Simulation summary

Compound  Space group  Case  Functional  Result
Co3NiSiP7  P1  -  r2SCAN meta-GGA  volumetric mass density 5.07 g/cm³; E_compound − E_competing phases 72 meV/atom; cohesion energy 4.37 eV atom⁻¹
Li2MgSn  Fm-3m  -  r2SCAN meta-GGA  cell volume per atom 18 Å³/atom
K2InBrCl2  Immm  -  optB86b-vdW  cell volume per atom 33 Å³/atom
Gd2SnO2Cl4  P-3m1  -  r²SCAN+rVV10  maximum on-site magnetic moment 6.85 Bohr magnetons; magnetization 0.00 T; energy by which FM order is favored over the best competing order -4 meV per magnetic atom
NaCd2  P6/mmm, no. 191  -  r2SCAN meta-GGA  volumetric mass density 5.78 g/cm³; E_compound − E_competing phases 25 meV/atom; cohesion energy 1.19 eV atom⁻¹; electronic density of states at the Fermi level N(EF) 0.36 per eV per atom
KLiZn2Bi2  P-3m1, no. 164  temperature: 300  r2SCAN meta-GGA  Seebeck coefficient at zero doping and T = 300 K supported by both carrier scattering models 0 μV K⁻¹
ThBC  Cmcm, no. 63  -  r²SCAN+rVV10  magnetization M 0.0 Bohr magnetons per atom
BaGe(AsO4)2  C2/m, no. 12  -  r2SCAN meta-GGA  volumetric mass density 4.82 g/cm³; E_compound − E_competing phases -2 meV/atom; cohesion energy 4.76 eV atom⁻¹
Sr2PdSiC6  R3m, no. 160  wavelength: 800, thickness: 10  PBEsol, from the optical spectrum  free-carrier plasma energy 3.74 eV
IrCuBe2  P4/mmm, no. 123  -  r2SCAN meta-GGA  resistivity ρ at 300 K 7 μΩ·cm
CaBeSi  P63/mmc, no. 194  -  r2SCAN meta-GGA  volumetric mass density 2.25 g/cm³; electronic density of states at the Fermi level N(EF) 0.21 per eV per atom
Rb3TlF6  I4/mmm  -  r²SCAN, of the electrons alone, at long wavelengths  refractive index 1.430; optical anisotropy Δn 0.014